With r2SCAN+rVV10, we obtain for a TiN(001)/HfO2(111) (baddeleyite structure) stack (remark: this method failed a lab check: a work of adhesion's change between two substrates) a reversible work per unit area to separate the interface into two free surfaces of 0.820 J m⁻², a work of adhesion (lesser of the work of separation and twice the metal surface energy) of 0.816 J m⁻² and a contact angle θ of 123 deg. Calculations on Fm-3m CaS(100) on Pnma SrZrO3(010) with r2SCAN+rVV10 yield a work per unit area to separate the interface into two free surfaces of 1.69 J m⁻², a shortest nearest-neighbour distance across the interface of 2.43 Å and an interface dipole potential of 0.527 eV. Calculations on a Sr(111)/Ta2C(0001) (anti-CdI2 structure) stack with r2SCAN+rVV10 yield a reversible work per unit area to separate the interface into two free surfaces of 2.13 J m⁻², a work of adhesion (lesser of the work of separation and twice the metal surface energy) of 0.859 J m⁻², a contact angle θ of 0 deg and a vertical distance across the interface of 3.03 Å. With r2SCAN+rVV10, we obtain for Fm-3m PbS(110) on P4mm BaTiO3(100) a work per unit area to separate the interface into two free surfaces of 0.903 J m⁻², a shortest nearest-neighbour distance across the interface of 2.48 Å and an interface dipole potential of -0.351 eV. Calculations on tetragonal SrNb4O6(001) deposited on orthorhombic Si2N2O(010) with r2SCAN+rVV10 (remark: this method failed a lab check: work of separation) yield a work per unit area to separate the interface into two free surfaces of 2.17 J m⁻². With r2SCAN+rVV10, we obtain for cubic SrTiO3(100) deposited on tetragonal LaCuOS(102) a work per unit area to separate the interface into two free surfaces of 1.49 J m⁻², a shortest nearest-neighbour distance across the interface of 1.94 Å and an interface dipole potential of 0.623 eV. With r2SCAN+rVV10, we obtain for tetragonal ZnGeP2(101) deposited on rhombohedral B6P(01-12) a work per unit area to separate the interface into two free surfaces of 2.18 J m⁻², a shortest nearest-neighbour distance across the interface of 1.93 Å and an interface dipole potential of -0.188 eV. With r2SCAN+rVV10, we obtain for cubic GaP(110) deposited on monoclinic La2Si2O7(011) a work per unit area to separate the interface into two free surfaces of 0.836 J m⁻², a shortest nearest-neighbour distance across the interface of 1.96 Å and an interface dipole potential of 2.87 eV. Calculations on I-43m Li3NbO4(110) on P212121 BaSiO3(001) with r2SCAN+rVV10 yield a work per unit area to separate the interface into two free surfaces of 0.879 J m⁻², a shortest nearest-neighbour distance across the interface of 1.81 Å and an interface dipole potential of 0.847 eV. Calculations on hexagonal MoSe2(0001) deposited on cubic RbAu(110) with r2SCAN+rVV10 yield a work per unit area to separate the interface into two free surfaces of 0.410 J m⁻², a shortest nearest-neighbour distance across the interface of 3.33 Å and an interface dipole potential of 0.888 eV. With r2SCAN+rVV10, we obtain for cubic CoAl2O4(100) deposited on cubic SrTiO3(100) a work per unit area to separate the interface into two free surfaces of 2.31 J m⁻², a shortest nearest-neighbour distance across the interface of 1.87 Å and an interface dipole potential of 1.37 eV. With r2SCAN+rVV10, we obtain for monoclinic Pt3Si(11-1) deposited on tetragonal TiAl(101) a work per unit area to separate the interface into two free surfaces of 4.58 J m⁻², a shortest nearest-neighbour distance across the interface of 2.41 Å and a work function of Pt3Si minus that of TiAl of 0.912 eV. Calculations on tetragonal V3B2(100) deposited on trigonal Te(10-10) with r2SCAN+rVV10 (remark: this method failed a lab check: work of separation) yield a work per unit area to separate the interface into two free surfaces of 3.18 J m⁻². With r2SCAN+rVV10, we obtain for hexagonal V2AlC(0001) deposited on body-centered tetragonal Pa(110) a work per unit area to separate the interface into two free surfaces of 4.39 J m⁻², a shortest nearest-neighbour distance across the interface of 2.54 Å and a work function of V2AlC minus that of Pa of 1.43 eV. With r2SCAN+rVV10, we obtain for F-43m BeS(110) on Pnma Sr3SiO(100) a work per unit area to separate the interface into two free surfaces of 0.689 J m⁻², a shortest nearest-neighbour distance across the interface of 2.03 Å and an interface dipole potential of 1.70 eV. With r2SCAN+rVV10, we obtain for cubic PbSe(110) deposited on polar orthorhombic ZrO2(110) a work per unit area to separate the interface into two free surfaces of 0.804 J m⁻², a shortest nearest-neighbour distance across the interface of 2.33 Å and an interface dipole potential of 0.668 eV. With r2SCAN+rVV10, we obtain for anti-K2NiF4-type Ca4Bi2O(001) deposited on trigonal La2O3(0001) a work per unit area to separate the interface into two free surfaces of 0.923 J m⁻², a shortest nearest-neighbour distance across the interface of 2.22 Å and an interface dipole potential of 0.444 eV. With r2SCAN+rVV10, we obtain for rhombohedral Sr3P2O8(0001) deposited on hexagonal WS2(0001) a work per unit area to separate the interface into two free surfaces of 0.368 J m⁻², a shortest nearest-neighbour distance across the interface of 3.30 Å and an interface dipole potential of -0.470 eV. With r2SCAN+rVV10, we obtain for hexagonal Be(10-11) deposited on tetragonal InGaP2(100) [zincblende (110)], lattice match 3 (remark: this method failed a lab check: work of separation) a work per unit area to separate the interface into two free surfaces of 1.47 J m⁻². Calculations on a Re(0001)/La2SiO5(100) (X1 oxyorthosilicate structure) stack with r2SCAN+rVV10 (remark: this method failed a lab check: a work of adhesion's change between two substrates) yield a reversible work per unit area to separate the interface into two free surfaces of 1.41 J m⁻², a work of adhesion (lesser of the work of separation and twice the metal surface energy) of 1.41 J m⁻² and a contact angle θ of 124 deg. With r2SCAN+rVV10, we obtain for cubic BaZrO3(100) deposited on tetragonal CdSnAs2(110), lattice match 4 a work per unit area to separate the interface into two free surfaces of 0.609 J m⁻², a shortest nearest-neighbour distance across the interface of 2.05 Å and an interface dipole potential of -0.187 eV. Calculations on orthorhombic Ag2SeO4(011) deposited on cubic GaSb(110) with r2SCAN+rVV10 yield a work per unit area to separate the interface into two free surfaces of 0.985 J m⁻², a shortest nearest-neighbour distance across the interface of 1.96 Å and an interface dipole potential of 0.485 eV. Calculations on Fm-3m SrS(100) on I-42d ZnSnSb2(110) with r2SCAN+rVV10 yield a work per unit area to separate the interface into two free surfaces of 0.435 J m⁻², a shortest nearest-neighbour distance across the interface of 2.47 Å and an interface dipole potential of -1.40 eV. Calculations on P-Ti3AlC(100) deposited on orthorhombic WTe2(001), lattice match 2 with r2SCAN+rVV10 yield a work per unit area to separate the interface into two free surfaces of 1.05 J m⁻², a shortest nearest-neighbour distance across the interface of 2.72 Å and a work function of Ti3AlC minus that of WTe2 of -0.824 eV. With r2SCAN+rVV10, we obtain for rhombohedral TlSbTe2(01-12) deposited on tetragonal CdAs2(100) a work per unit area to separate the interface into two free surfaces of 0.645 J m⁻², a shortest nearest-neighbour distance across the interface of 2.64 Å and an interface dipole potential of 0.398 eV. Calculations on a Li(110)/HfN(001) (rock salt structure) stack with r2SCAN+rVV10 yield a reversible work per unit area to separate the interface into two free surfaces of 1.76 J m⁻², a work of adhesion (lesser of the work of separation and twice the metal surface energy) of 1.10 J m⁻², a contact angle θ of 0 deg and a vertical distance across the interface of 2.18 Å. With r2SCAN+rVV10, we obtain for B1 NdSb(100) deposited on hexagonal Hf(10-11), lattice match 4 a work per unit area to separate the interface into two free surfaces of 2.08 J m⁻², a shortest nearest-neighbour distance across the interface of 2.88 Å and a work function of NdSb minus that of Hf of -0.0486 eV. Calculations on orthorhombic InSbS3(001) deposited on rhombohedral NaLuS2(10-14) with r2SCAN+rVV10 yield a work per unit area to separate the interface into two free surfaces of 0.335 J m⁻², a shortest nearest-neighbour distance across the interface of 2.78 Å and an interface dipole potential of 0.412 eV. Calculations on I4/m CsAgO(110) on P63mc GaN(11-20) with r2SCAN+rVV10 yield a work per unit area to separate the interface into two free surfaces of 0.586 J m⁻², a shortest nearest-neighbour distance across the interface of 1.90 Å and an interface dipole potential of -2.27 eV. With r2SCAN+rVV10, we obtain for R32 Ga7Te10(01-12) on F-43m ZnSe(110) a work per unit area to separate the interface into two free surfaces of 0.316 J m⁻², a shortest nearest-neighbour distance across the interface of 2.57 Å and an interface dipole potential of -0.0659 eV. With r2SCAN+rVV10, we obtain for tetragonal CuAlSe2(110) deposited on B2 TlCl(110) a work per unit area to separate the interface into two free surfaces of 0.530 J m⁻², a shortest nearest-neighbour distance across the interface of 2.25 Å and an interface dipole potential of 1.42 eV. With r2SCAN+rVV10, we obtain for cubic ZnSe(110) deposited on tetragonal BaTiO3(110), lattice match 3 a work per unit area to separate the interface into two free surfaces of 0.783 J m⁻², a shortest nearest-neighbour distance across the interface of 1.94 Å and an interface dipole potential of 1.02 eV.